Formula & Symmetry & Case & Method & Remark & Result \\
\hline
freestanding (011)-oriented monoclinic Hf₀.₅Zr₀.₅O₂ (P21/c) thin film with a thickness of 8 cation layers & - & Hf and Zr in alternate planes, with 3 HCl taken up on each face per 38 Å² cell & r2SCAN+rVV10 & not checked against measurements; some molecules are loosely bound and turn easily; sensitive to the arrangement of H & mean Bader charge of the cations in cation layer 1 from the higher-vacuum-level face 2.62 e; mean Bader charge of the cations in cation layer 2 from the higher-vacuum-level face 2.67 e; mean Bader charge of the cations in cation layer 3 from the higher-vacuum-level face 2.66 e; mean Bader charge of the cations in cation layer 4 from the higher-vacuum-level face 2.66 e; mean Bader charge of the cations in cation layer 5 from the higher-vacuum-level face 2.66 e; mean Bader charge of the cations in cation layer 6 from the higher-vacuum-level face 2.66 e \\
otherwise bare GaAs(111)A-(2 × 2) surface & - & reaction H2(g) + Cl* → H* + HCl(g) (exchange with a surface group; the molecule's H atom bonds to the surface group's Cl atom, and the rest of the molecule stays on the surface) at a surface Ga atom, a neighbouring As bears H, 1.66 nm² cell & transition-state theory on ωB97M-V//r2SCAN+rVV10 & not checked against measurements; the products lie above the transition state; this method's largest rise lies between other states & log10 r (r in s⁻¹ per free site), from the gas phase at 1 Torr and 400 °C -1.8; log10 r (r in s⁻¹ per free site), from the gas phase at 1 Torr and 550 °C -0.4; log10 r (r in s⁻¹ per free site), from the gas phase at 1 Torr and 700 °C 0.6 \\
conversion of one WCl₆(g) with 3 HCOOH(g) to W(s), releasing 3 CO₂(g) and 6 HCl(g) & - & - & optB88-vdW//rev-vdW-DF2 & this method missed its lab check, putting depositions too far uphill & electronic energy of reaction 1.58 eV; Δ_rG at 200 °C, p_i = 1 bar for every gas -2.13 eV; Δ_rG at 300 °C, p_i = 1 bar for every gas -2.79 eV; Δ_rG at 400 °C, p_i = 1 bar for every gas -3.44 eV \\
monoclinic zirconium dioxide & - & complex of substitutional Nb on the Zr site and an O vacancy, charge 0, spin 1/2, on the O site with 4 Zr at a mean 2.21 Å, about C1 symmetry, nucleus: Zr with 6 O at 2.07 to 2.22 Å, 3.39 Å from the atom with the most spin & DD-PBE0 on HSE06 geometries & - & atomic spin population (Voronoi partitioning) -0.007 electrons \\
Os₂Al₃ & I4/mmm & freestanding 1.88-nm-thick (101)-oriented thin film, 31 atomic layers, both faces Al-terminated and cut 0.59 Å above the next Al layer, 300 K, current along [010] & r2SCAN & not checked against measurements; magnetic here, unlike the bulk, perhaps spuriously; functionals differ widely on its moments & ballistic-limit G/W (chemical potential shift Δμ = -0.2 eV) 14.3 G₀/nm; ballistic-limit G/W (chemical potential shift Δμ = -0.1 eV) 12.5 G₀/nm; ballistic-limit G/W (chemical potential shift Δμ = +0.1 eV) 9.86 G₀/nm; ballistic-limit G/W (chemical potential shift Δμ = +0.2 eV) 10.4 G₀/nm \\
SiH2(NEt2)2 adsorbed on bare Ta(110) & - & coverage 0.81 per nm², intact & r2SCAN+rVV10 & this method missed its lab check; at best metastable, as a reacted form is lower in r2SCAN+rVV10 & adsorption energy (negative if bound) -3.44 eV \\
ZrSiO4 & I41/amd & P on Si's site next to a vacancy of Zr, charge 0, spin 1/2, about C1 symmetry, nucleus: Zr with 8 O at 2.12 to 2.28 Å, 4.22 Å from the atom with the most spin & HSE06 & this charge is never the stable one; the isotropic part is numerically unsure by about 3 MHz; the isotropic part lacks core polarization & ⁹¹Zr Fermi contact term A_iso 0.82 MHz \\
interstitial N atom beneath the ScSi(010) surface with Sc termination & - & axes c < a < b, the most weakly bound atom of an adsorbed layer of 10.3 N atoms/nm² (6 per cell), with the others left on the surface, most stable site up to 2.15 Å deep & rev-vdW-DF2 & - & magnitude of the largest host-atom displacement from all N in the simulation cell 0.94 Å; E_strain of the host lattice (whole cell, due to all N atoms) 4.39 eV \\
initial complex of TaH₃I₂ with BH₃ on the gas-phase ligand-exchange pathway to TaH₄I + BH₂I & - & singlet & ωB97X-D3(BJ) & - & distance between the Ta and I atoms whose bond is broken in the reaction 2.64 Å; Mayer bond order of the reaction's scissile Ta–I bond 1.19; distance between the B and H atoms whose bond is broken in the reaction 1.28 Å; Mayer bond order of the reaction's scissile B–H bond 0.61; Ta–H distance (bond formed in the reaction) 1.96 Å; Mayer bond index of the Ta-H bond that the reaction creates 0.35 \\
adsorbate-free amorphous Al₂O₃ & - & etch step CHF3(g) → CF2 (near the surface, with no covalent bond to it) + F (on 1 Al) + H (on 1 O) (CHF3 breaking its C-F bond), 1.11 nm² cell & r2SCAN+rVV10 & one patch of a glass that a learned potential made; other bonds change too & scissile F–C bond length in the transition structure 1.86 Å; lower bound on the imaginary frequency of the transition state 752 cm^-1 \\
BN & F-43m & B on N's site, net spin 2 μB at charge 0 and 1 μB at charge -1 & HSE06 & the spin is unsure & ΔQ in the one-dimensional configuration coordinate diagram (0/-1) 0.65 amu^½ Å; ΔR_max between charge states 0 and -1 0.10 Å \\
Cu(C₂H₄) adsorbed on Al/Cu-terminated θ-CuAl₂(101) & - & - & rev-vdW-DF2 & - & net Bader charge of the adsorbate -0.62 e; adsorption-induced work function shift Δφ for a surface area of 1.41 nm² per adsorbate -0.37 eV; wavenumber of the stiffest harmonic adsorbate mode 3142 cm^-1 \\
rutile germania & - & substitutional Cd on the Ge site, in its lowest form at each charge & HSE06 & not checked against measurements & charge-state -1 relaxation volume, Fermi level pinned to the valence band edge 13.7 Å^3; ΔV_rel (q = -1, E_F = E_C) 5.2 Å^3 \\
reaction Ir(cod)(Cp)* + O* → Ir(Cp)* + cyclo[CH(O)CH2CH2CHCHCH2CH2CH]* on Ir(211) & - & cod: 1,5-cyclooctadiene & r2SCAN+rVV10//rev-vdW-DF2 & the same calculation in rev-vdW-DF2 missed its lab check; an adsorbate's ring lies on the surface, and has nearly left its metal; the saddle is only one stage's, and another may be higher; the barrier may be far too high, as the path may not begin at the reactant's lowest pose; DFT didn't follow the whole path & activation energy relative to the separately adsorbed reactants 3.54 eV \\
vapor-phase conversion of MoI₄ into MoHI₅ via HI oxidative addition & - & - & r2SCAN-D4 on a saddle from the learned potential OrbMol-v2 & not checked against measurements; DFT didn't confirm this saddle & singlet TS electronic energy with respect to the isolated reactants 71.0 kJ/mol \\
non-crystalline In-Zn oxide of metal composition In:Zn = 1:2 & - & O atom (neighbours Zn at 1.94 Å (which has 4 O), In at 2.10 Å (5 O), Zn at 2.15 Å (4 O), Zn at 2.18 Å (5 O), Zn at 2.26 Å (5 O)), defect-free, quenched sample 5, 1 eV broadening, energy scale calibrated to ZnO's measured peak & r2SCAN with a full core hole & such values missed their lab check; a learned potential made the glass & X-ray absorption onset E_onset at the O K edge (0.25 Mb criterion) 531.85 eV; O K-edge absorption centroid position in the 528–548 eV window 538.59 eV; energy of the 1st of 3 peaks in the oxygen K-edge X-ray absorption spectrum 534.4 eV; O K-edge XAS peak position (peak 2 of 3) 537.7 eV; oxygen K-edge NEXAFS peak position (3rd peak out of 3) 540.1 eV \\
(111) face of bare silver & - & ordered monolayer of the phosphonic acid C6H2F5O3P (R-PO(OH)2 → RPO3H* + ½ H2, R = pentafluorophenyl), 3.47 molecules per nm², 2 per cell & r2SCAN+rVV10 on rev-vdW-DF2 geometries & this kind of calculation missed its lab check; such changes were mostly too negative & change in work function after coating (Δφ) 1.09 eV \\
non-crystalline Ga-Zn oxide of metal composition Ga:Zn = 1:1 & - & Zn atom (bonded to 4 O; 3.67 Å from the defect) at an O vacancy with one H 2.2 Å away (charge -1; as H on metal; the missing O was bonded to 1 Ga and 3 Zn; the metals nearest to the vacant site are Ga at 1.5 Å, Zn at 1.7 Å, Zn at 1.8 Å, Zn at 2.0 Å and Ga at 3.3 Å) & r2SCAN & not checked against measurements; a learned potential made the glass; metals trap two of the electrons; without the cell's charged background, about 0.2 eV higher per unit of positive charge; with the core hole its sign may differ & Zn 1s binding energy shift without final-state effects, relative to the Zn average in the defect-free film -0.16 eV; ΔE_B(Zn 1s, initial state) with respect to the same site in the defect-free cell 0.03 eV \\
beta-silicon carbide & - & substitutional Cu on the Si site, 3C polytype, charge +1, spin 1, about C3v symmetry, nucleus: Cu with 4 C at 2.00 to 2.03 Å, part of the defect and with the most spin & r2SCAN on HSE06 geometries & not checked against measurements & ⁶³Cu quadrupole coupling constant C_Q -43.1 MHz \\
interstitial F in amorphous In-Ga-Zn oxide (In:Ga:Zn = 2:2:1) & - & mean over sites & HISS & a learned potential made the glass; not checked against measurements; a lower hop is often missed; one hop doesn't show how mobile it is & lowest energy barrier for one F jump between sites at charge state -1 0.93 eV \\
beta-gallium(III) oxide & - & complex of substitutional N on the O site and substitutional Sn on the Ga site, charge +1, spin 1/2, on the Ga site with 6 O at a mean 2.00 Å and the O site with 3 Ga at a mean 1.87 Å, about Cs symmetry, nucleus: Ga with 4 O at 1.82 to 1.89 Å, 3.46 Å from the atom with the most spin, mean of 2 alike & HSE06 & - & ⁶⁹Ga quadrupolar coupling constant C_Q 20.6 MHz; EFG asymmetry parameter η 0.50; atomic spin population (Voronoi partitioning) -0.001 electrons; integrated p spin density inside the atomic PAW sphere -0.001 electrons \\
Pt₂Si (diplatinum silicide) & I4/mmm & complex of a N interstitial defect and a Si vacancy, in a hole beside the vacant site & RPBE + defect scattering theory & not checked against measurements & orientationally averaged specific residual resistivity (dilute limit) 25.7 μΩ cm per at.% \\
amorphous SiO2 with 4.1 OH per nm² & - & reaction O-H* + O-GeCl3* → (O)2GeCl2* + HCl (later ligand exchange; following O-H* + GeCl4 → O-GeCl3* + HCl; the grafted Ge is bonded to one O of the surface), 1.45 nm² cell & r2SCAN+rVV10 & one patch of a glass that a learned potential made & Bader charge of the reacting H atom at the transition state 0.56 e; Bader charge of the reacting O atom at the transition state -1.41 e; Bader charge of the reacting Ge atom at the transition state 2.23 e; Bader charge of the reacting Cl atom at the transition state -0.58 e \\
near-interface Ga dangling bond with three N back-bonds at SiO₂ on both polar faces of GaN & - & 0.7 Å into the GaN from interface 1, the Ga face, (0001), of GaN against SiO2, total charge 0, reaction: among the atoms of Ga-H + H′2, a step that breaks Ga-O, Ga-H and H-H and forms Ga-H and H-H & r2SCAN & one path at one site in one model; the products have a lower arrangement; not checked against measurements & E_final − [E(isolated neutral passivated site) + E(H₂, gas)] 0.59 eV \\
C (carbon) & Fd3̄m & complex of Mg at a substitutional site and S at a substitutional site, charge -1, spin 1/2, about Cs symmetry, nucleus: Mg with 9 C at 1.80 to 2.34 Å and 1 S at 2.12 Å, part of the defect, 2.12 Å from the atom with the most spin & r2SCAN on HSE06 geometries & this charge is never the stable one; probably depends on the cell's size & ²⁵Mg NQCC 32.3 MHz; atomic spin population (Voronoi partitioning) 0.001 electrons \\
GaN (gallium nitride) & - & complex of substitutional Fe on the Ga site and substitutional Zn on the Ga site, charge -1, spin 5/2, about Cs symmetry, nucleus: Zn with 4 N at 2.02 to 2.03 Å, part of the defect, 3.17 Å from the atom with the most spin & DD-PBE0 on HSE06 geometries & the isotropic part lacks core polarization & ⁶⁷Zn isotropic hyperfine interaction A_iso 1.03 MHz; ⁶⁷Zn anisotropic hyperfine constant b (A∥ = a + 2b) 0.36 MHz \\
adsorbate-free monoclinic HfO₂(1̄11) & - & band of the Hf-F stretch of F bonded to Hf and Mo (mixed with the Hf-F stretch of F bonded to two Hf; the 3rd highest in wavenumber of 3 such; one mode per cell) at the reacting site after the step MoF6 → MoF5* + F*, 1.3 nm² cell & r2SCAN+rVV10 & not checked against measurements; other bonds also changed, which the equation doesn't show; the product may have lower forms; less sure, as it couples to atoms that were held & integrated IR absorption intensity per cell, polarised along the surface normal 14 km/mol \\
c-indium(III) oxide & - & complex of substitutional Ga on the In site and a F interstitial defect, charge 0, spin 1/2, on the In site with 6 O at a mean 2.18 Å, about C1 symmetry, nucleus: In with 6 O at 2.13 to 2.24 Å, 3.47 Å from the atom with the most spin & HSE06 & - & NQCC of ¹¹⁵In -112 MHz; EFG asymmetry parameter η 0.88; atomic spin population (Voronoi partitioning) -0.002 electrons; spin-up minus spin-down s occupation in the atom's PAW sphere -0.001 electrons; integrated p spin density inside the atomic PAW sphere -0.001 electrons \\
formation of CH₃F and Si(OH)₄ from H₂O and Si(OH)₃(CH₂F) in aqueous solution & - & undissociated molecules at 1 mol/L in pure water, no explicit solvent & DLPNO-CCSD(T)/CBS//B3LYP-D4 plus ωB97M-V/SMD solvation & checked against only a few measurements & Gibbs free energy of reaction at 25 °C -123.9 kJ/mol \\
N,N'-dimethylacetamidinate complex Al(Me-amd)I2 adsorbed on the Al-terminated (10-11) surface of Ni2Al3 & - & Me-amd: N,N'-dimethylacetamidinate & detailed balance with unit sticking on r2SCAN+rVV10//rev-vdW-DF2 & the same calculation in rev-vdW-DF2 missed its lab check on binding energies; an adsorbate has partly split; some starts fell apart, so it may be short-lived & log10 of the desorption rate constant in s⁻¹ at 200 °C -8.5; log10 of the desorption rate constant in s⁻¹ at 300 °C -3.3; log10 of the desorption rate constant in s⁻¹ at 400 °C 0.3 \\
amorphous mixed oxide of indium, gallium and zinc in the atomic proportions 2:1:1 & - & Ga atom (bonded to 5 O; 3.97 Å from the defect) at an O vacancy with one H 3.4 Å away (charge -1; as H on metal; the missing O was bonded to 3 In and 1 Zn; the metals nearest to the vacant site are Ga at 1.6 Å, In at 1.7 Å, In at 2.4 Å, Zn at 3.0 Å and In at 3.6 Å) & LAK on r2SCAN geometries & such values missed their lab check; a learned potential made the glass; metals trap two of the electrons, and in HSE06 such forms are almost never as stable as charge +1; the sign means little, as η is near 1 & ⁷¹Ga C_Q -9.5 MHz \\
AlN (aluminum nitride) & - & complex of substitutional B on the Al site and substitutional Si on the Al site, charge -1, atom: Si with 4 N at 1.68 to 1.80 Å, part of the defect & r2SCAN ΔSCF & such values missed their lab check; the frozen core may make Si's shifts 10 to 20% too large & Si 2p core-level binding energy shift relative to substitutional Si on the Al site in charge state +1 -1.43 eV; initial-state contribution to the Si 2p core-level shift relative to substitutional Si on the Al site in charge state +1 -1.44 eV; Si 2p XPS shift due to final-state effects (referenced to silicon substituting for aluminum in the +1 charge state) 0.01 eV \\